{"formula": "Sr2Zn4InGa3", "sg": "P-4m2", "xc": "r2SCAN", "DOS(EF) [per eV per atom]": 0.36}